ωB97M-V//r2SCAN+rVV10 predicts that the etch step (*O)2SiF2 + F(g) → (*O)SiF3 + *O• (F• breaking the Si-O back bond, from the Si side; once the site has reacted with 1 HF) on amorphous SiO2 film surface carrying 4.1 fluorine atoms per nm² (initial Si site coordination: 2 F at 1.56/1.57 Å + 2 O at 1.60/1.60 Å, A_cell = 1.45 nm²) (remark: not checked against measurements; one patch of a glass that a learned potential made; one site of one small amorphous model; the surface is metastable, as it has a lower form) has an energy of adsorption before the reaction step (negative if bound) of -0.10 eV and a reaction energy from the separated reactants to the product of -0.89 eV.
rev-vdW-DF2//r2SCAN+rVV10 predicts that the etch step (*Ge)2(*GeH)Ge• + PF5(g) → (*Ge)2(*GeH)GeF + PF4(g) (the dangling bond taking F from PF5) on Ge(100)-(2×1), with one H on each dimer atom (1.28 nm² cell) (remark: not checked against measurements; a state is metallic, and so sensitive to the k-mesh) has an energy change on adsorption of the intact reactant (negative if bound) of -0.77 eV.
rev-vdW-DF2//r2SCAN+rVV10 predicts that the etch step (*Si)2SiI2 + I(g) → (*Si)SiI3 + *Si• (I• breaking the Si-Si back bond; once the site has reacted with 1 HI) on Si(111), with one H on each top Si atom (1.15 nm² cell) (remark: not checked against measurements; without the halogen atom's spin-orbit coupling) has an energy of adsorption before the reaction step (negative if bound) of -0.70 eV.
rev-vdW-DF2//r2SCAN+rVV10 gives the ligand transfer O* + TiF4 → O-TiF3* + F*, which hands F to a top Zr atom (originally bonded to 6 O) on clean (-111)-oriented slab of monoclinic ZrO2 (lateral cell area of 1.33 nm²) (remark: not checked against measurements) an energy of adsorption before the reaction step (negative if bound) of -2.35 eV and a reaction energy from the separated reactants to the product of -2.23 eV.
r2SCAN+rVV10 gives the reaction N-SiF3* + NH3 → N-SiF2(NH2)* + HF (co-reactant's ligand exchange; following N-H* + SiF4 → N-SiF3* + HF; the grafted Si is bonded to one NH of the surface) on β-Si3N4(0001) with respective NH2 and NH surface densities of 6.0 and 6.0 nm⁻² (periodic cell with a 1.50 nm² cross section) (remark: not checked against measurements) an energy change on reactant adsorption (adsorbed minus separated) of -0.55 eV, an E_rxn (non-interacting reactants to non-interacting products) of 0.91 eV, an E(adsorbed products before desorption) − E(separated reactants) of 0.05 eV and a volatile by-product desorption energy of 0.86 eV.
r2SCAN+rVV10 predicts that the reaction SiH2Cl2(g) + H* → SiH2Cl* + HCl(g) (exchange with a surface group; the molecule's Cl atom bonds to the surface group's H atom, and the rest of the molecule stays on the surface) at a surface N adatom on GaN(0001)-2×2, N adatom structure, H-covered (1.05 nm² slab cell) (remark: not checked against measurements) has an energy of adsorption before reaction, with negative values for bound states of -0.37 eV, a reaction energy with both reactants and products at infinite separation of -0.11 eV, an energy of reaction from isolated reactants to adsorbed products, before any product desorbs of -0.55 eV and an energy of desorption of the gaseous product of 0.44 eV.